{"formula": "AlB2As3", "sg": "I-4m2", "case": "(100) surface, 3.5 Å film", "xc": "rSCAN", "EA [eV]": 4.00}
{"formula": "Sc2CrH6(111) surface", "sg": "Fm-3m", "case": "film thickness 7.5 Å", "xc": "r2SCAN", "EA [eV]": 2.10}
{"formula": "Cu2GeS2Te(100) surface", "sg": "Imm2", "case": "film thickness 3.9 Å", "xc": "HLE16", "EA [eV]": 5.21}
{"formula": "PdPS", "sg": "Pbcn", "case": "two-dimensional structure, 2 ML", "xc": "SCAN+rVV10", "EA [eV]": 4.53}
{"formula": "BaScCuTe3(110) surface", "sg": "P21/m", "case": "film thickness 7.6 Å", "xc": "HSE06", "EA [eV]": 2.79}
{"formula": "Sr2Ag2PBi", "sg": "P3m1", "case": "(11-20) surface, 6.9 Å film", "xc": "N12", "EA [eV]": 2.69}
{"formula": "WMoS2Te2", "case": "point defect Se_S (next to 1 Mo and 2 W) in a sheet, 1 in every 12 substituted", "xc": "HSE06", "remark": "doubtful", "EA [eV]": 3.21}
{"formula": "Sr2CuO2Br(11-20) surface", "sg": "R-3m", "case": "film thickness 4.0 Å", "xc": "HSEsol", "EA [eV]": 1.44}
{"formula": "MgMnBi2S4Cl2(010) surface", "sg": "C2/m", "case": "film thickness 5.7 Å", "xc": "PBEsol", "remark": "not the ground state", "EA [eV]": 4.33}
{"formula": "C3N2H4I", "sg": "C2/m", "case": "sheet, 1 layer", "xc": "r2SCAN+D3(BJ)", "EA [eV]": 2.92}
{"formula": "K5H3F2", "sg": "C2/m", "case": "(010) surface, 7.7 Å film", "xc": "LDA", "EA [eV]": 1.05}
{"formula": "Zr2TiS6", "case": "two-dimensional structure", "xc": "PBEsol", "EA [eV]": 5.60}
{"formula": "CsAcTe2(11-20) surface", "sg": "R-3m", "case": "film thickness 7.2 Å", "xc": "PBEsol", "EA [eV]": 2.62}
{"formula": "Ca2Cr3O8(110) surface", "sg": "C2/m", "case": "film thickness 10.2 Å", "xc": "HSE06", "remark": "doubtful: the cells may be in different spin or electronic states, so their differences needn't come from the stated change", "EA [eV]": 4.67}
{"formula": "α-UO3(10-10) surface", "sg": "P-3m1", "case": "film thickness 19.5 Å", "xc": "PBEsol+U", "EA [eV]": 5.31}
{"formula": "MgAl2GeO6", "sg": "C2/c", "case": "(001) surface, 10.0 Å film", "xc": "HISS", "EA [eV]": 3.47}